Computed values

Compound  Symmetry  System  Theory  Remark  Formation energy with Fermi level in mid gap [eV]
Bi2GeO5  Cmc21  O_i defect, growth conditions giving the lowest defect formation energy  r2SCAN with HSE06 band edges  further charges may be stable  1.56